SiCl4* dissociating to SiCl3* + Cl* on Ni/Si-terminated NiSi(111) at 1.9 acac/nm², 1.54 nm² cell, acac: acetylacetonate / harmonic transition-state theory on r2SCAN+rVV10//rev-vdW-DF2 (remark: the same calculation in rev-vdW-DF2 missed its lab check on clean surfaces' barriers; the barrier may be too low, as DFT didn't follow the whole path; may be too fast, as any rise to the separated fragments isn't counted) / 200 °C forward rate constant, log10(k/s⁻¹): 3.6 / 300 °C forward rate constant, log10(k/s⁻¹): 5.4 / 400 °C forward rate constant, log10(k/s⁻¹): 6.6 / log10 of the reactive sticking coefficient at 300 °C, neglecting site blocking by the layer: -6.1
aqueous-phase reaction of H2O with Si(OH)3-SiF3 (Si cluster model) that breaks the Si-Si bond, 3 additional explicit water molecules, pure water, associative mechanism / ωB97M-V/SMD//B3LYP-D4 (remark: this method missed its lab check) / Gibbs free energy change from the separated reactants to the product complex at 25 °C: -112.3 kJ/mol
zinc-blende GaAs, vacancy–Ga defect pair (V_{As}–Ga_{As}), charge +2, spin 1/2, about Cs symmetry, nucleus: Ga with 1 Ga at 2.45 Å and 3 As at 2.47 to 2.50 Å, 2.45 Å from the atom with the most spin / r2SCAN on HSE06 geometries (remark: probably depends on the cell's size) / site spin magnetisation (Voronoi-cell integration): 0.002 electrons
wurtzite Zn0.67Mg0.33O alloyed with Ca at 16.7% of the cation sites, zero stress, single Zn24Mg16Ca8O48 SQS, monodomain state / r2SCAN (remark: the same calculation in r2SCAN+rVV10 missed its lab check) / piezoelectric tensor component d33: 31.7 pm/V / piezoelectric tensor component d31: -13.0 pm/V / piezoelectric tensor component d15: -9.7 pm/V / effective d33,f of a film clamped by its substrate, along c: 12.70 pm/V
WF6 on the bare, symmetric-dimer (2×1)-reconstructed diamond(100) surface, coverage 0.99 per nm², reacted: split into WF4 (on C) and 2 × F (on C), 2 W-F bonds opened / rev-vdW-DF2//r2SCAN+rVV10 (remark: the same calculation in r2SCAN+rVV10 missed its lab check; other products may be lower) / adsorption energy of the reacted state relative to the gas-phase molecule (negative if exothermic): -1.73 eV
cassiterite (SnO2), In–In defect pair (In_{Sn}–In_{Sn}), most favourable atomic arrangement for each defect charge / HSE06 (remark: the pair may not be bound; the supercell may bias an open shell's anisotropy; not checked against measurements) / Fermi level above EV at which the stable charge state changes between -1 and -2, for a hydrostatic volume change of -1.5%: 1.157 eV / Fermi level above EV at which the stable charge state changes between -1 and -2, for a hydrostatic volume change of +1.5%: 1.144 eV / thermodynamic transition level ε(-1/-2) relative to the valence band maximum under -2% biaxial strain in the (001) plane: 1.175 eV / thermodynamic transition level ε(-1/-2) relative to the valence band maximum under +2% biaxial strain in the (001) plane: 1.132 eV / thermodynamic transition level (-1/-2) relative to the valence band maximum, uniaxial stress along [100] giving -1% strain, energetically preferred orientation: 1.158 eV / thermodynamic transition level (-1/-2) relative to the valence band maximum, uniaxial stress along [100] giving +1% strain, energetically preferred orientation: 1.152 eV
AlH(CH3)2* ⟶ AlH(CH3)* + CH3* on Al/Ni-terminated NiAl(110) with an Cl areal density of 7.5 atoms per nm², A = 0.94 nm² / rev-vdW-DF2 (remark: this method missed its lab check on clean surfaces' barriers) / reverse reaction barrier with respect to separately adsorbed products: 0.78 eV / saddle-point energy with respect to the gaseous reactant: -1.29 eV / ΔΔE_TS (covered − clean, each vs. gas phase): 0.11 eV
an α-In2Se3-type monolayer of In2Te3, relaxed from a polar start, fourfold metal below and sixfold above / r2SCAN+rVV10 / lattice parameter: 4.327 Å
the aqueous conversion of [Ce(NO3)(H2O)7]²⁺ (capped square antiprismatic, doublet, ligand bound by 2 O) to [Ce(NO3)(H2O)6]²⁺ (dodecahedral, doublet, ligand bound by 2 O), balanced by liquid water; ligand, in any protonation state: nitrate / ωB97M-V/SMD//B3LYP-D4 with no outer waters (remark: not checked against measurements) / standard Gibbs energy change (ΔG°, 25 °C): 3.3 kJ/mol
wurtzite GaN (space group P63mc), Zn–Mg defect pair (Zn_{Ga}–Mg_{Ga}), most favourable atomic arrangement for each defect charge / r2SCAN (remark: not checked against measurements) / relaxation volume in charge state 0: 3.9 Å3 / dE_f/dε for biaxial strain in the (001) plane, tension positive, q = 0: -54 meV/% / rate of change of the formation energy with uniaxial-stress tensile strain along [100], q = 0, lowest value over orientations: -24 meV/% / highest slope of formation energy vs. tensile strain among defect orientations, uniaxial stress along [100], charge 0: -6 meV/%
beta-Ga2O3 (space group C2/m), C on O's site next to Ti on Ga's site, charge +1, on the O site with 3 Ga at 1.84 to 1.94 Å and the Ga site with 6 O at 1.94 to 2.07 Å / r2SCAN (remark: such values missed their lab check) / O 1s XPS binding energy shift from the pristine host (initial-state approximation, one atom 4.5 Å away from the defect center): 0.48 eV / O 1s XPS binding energy shift from the pristine host (initial-state approximation, one atom 4.6 Å away from the defect center): 0.48 eV
I loss from SiH2I2* to give SiH2I* and I* on the Si-terminated (110) facet of Mo3Si already carrying 8.9 Cl adatoms per nm², A = 1.35 nm² / harmonic transition-state theory on RPBE//rev-vdW-DF2 (remark: it may split as it lands; the layer rearranges into a higher form than its reference, and a lower one may exist; the reactant is unbound in this method, so this means little) / 200 °C forward rate constant, log10(k/s⁻¹): -34.5 / 300 °C forward rate constant, log10(k/s⁻¹): -26.4 / 400 °C forward rate constant, log10(k/s⁻¹): -20.7
Ru(PhEt)(chd) adsorbed on Ru(10-15) precovered with 11.8 H per nm², 1.69 nm² cell, PhEt: ethylbenzene, chd: 1,3-cyclohexadiene / rev-vdW-DF2 (remark: an adsorbate's ring lies on the surface, and has nearly left its metal) / q_Bader(ads): -0.50 e / Δφ on adsorption: -1.44 eV / upper end of the adsorbate's harmonic vibrational spectrum: 3083 1/cm
conversion of surface-bound Si2H6 to surface-bound SiH3SiH2 and one H adatom on Ir(211) with acac preadsorbed at an areal density of 1.6 nm⁻², 1.82 nm² cell, acac: acetylacetonate / harmonic transition-state theory on r2SCAN+rVV10//rev-vdW-DF2 (remark: the same calculation in rev-vdW-DF2 missed its lab check on clean surfaces' barriers; the layer has a lower arrangement that the search missed; the search may have missed a lower arrangement of the layer; the saddle is mainly another motion than the bond's breaking; may be too fast, as any rise to the separated fragments isn't counted; a reactant or product has no intact minimum) / log10 of the reactive sticking coefficient at 300 °C, neglecting site blocking by the layer: 0.0
first intermediate on the H3O⁺ acid-hydrolysis route for aqueous cleavage of the Ge–Se bond of GeH2(OH)–SeGeH3 (cluster model of GeSe), 3 further explicit waters, etchant at 1 mol/L, associative path; at this point: with the bond whole / ωB97M-V/SMD//B3LYP-D4 / Wiberg bond index of the Ge–Se bond to the leaving group: 0.78 / IAO atomic charge at the Ge centre: 0.93 e / IAO partial charge of the leaving selenium atom: 0.12 e
adsorbed N(CH3)2 on the Al/Ru-terminated (110) surface of RuAl, A = 1.01 nm² / RPBE//rev-vdW-DF2 (remark: not checked against measurements; the surface itself rearranges; a forced packing, past saturation) / average formation energy ΔE_form per adsorbed species at 6.9 adsorbates/nm², with gaseous CH4, NH3 and H2 as references: 4.14 eV